Computed values

Formula  Case  Theory  Remark  E_form, charge state -1 [eV]
F_i in amorphous InGaZnO4 generated with a cooling rate of 270 K/ps  site where it relaxes to a fluoride ion in charge state -1, F coordinated to two In atoms at 2.09 and 2.26 Å, EF at the CBM, relative to ½F2  HSE06 (relaxed in HSE06)  a learned potential made the glass; not checked against measurements; one site in one model  -3.72